Calculated properties

compound  symmetry  case  functional  remark  result
PdMnTe4  C2/m, No. 12  (010) surface plane, 6.0 Å film  HSE06  doubtful: it includes the strain energy of another functional's geometry  surface energy 0.4 J/m2
orthorhombic ZnSiN2  Pna21  Bi substituting for Zn, 1 in 8  PBE0-1/3  doubtful  calculated widest gap near the Fermi level 2.470 eV
Nb8InHgAl2C4  Imm2  -  PBEsol  -  formation energy -0.5 eV/atom
AlZnPd4Zr2  P-3m1, No. 164  Fe_Pd (next to 4 Pd, 3 Zn and 4 Zr), 1 in 16  PBEsol  -  density of states within about 0.4 eV of the Fermi level 0.589 states/eV per atom
Al5PAsSb3  R3m  Zn substituting for Al (next to 3 P and 1 Sb), 1 in 20  HSE06  -  calculated widest gap near the Fermi level 1.145 eV; calculated gap between filled and empty levels 0.000 eV
TiCrP  P-62m  -  optB88-vdW  -  formation energy -0.9 eV/atom
Cs4F3Br  Pmmm, No. 47  -  rMS-RPBEl  doubtful: it includes the strain energy of another functional's geometry  formation energy -2.3 eV/atom
MgLa5Sc2  I4mm  neutral Mg interstitial, 32-atom cell  HSE12  -  density of states within about 0.4 eV of the Fermi level 0.896 states/eV per atom